Simulation summary

Crystal & Symmetry & Case & observed & Functional & Remark & Electron band mass [mₑ] \\
\hline
tetragonal tungsten trioxide & P4/nmm & +4.5% shear deformation between [100] and [001] & unstrained WO3 (P21/c): electron mass 0.9 m_e (298 K, approximate value) & GLLB-SC & doubtful & 0.37 \\
lithium aluminate & P6$_3$/mmc & under an applied pressure of 12 GPa & - & HSE06 hybrid DFT & - & 0.54 \\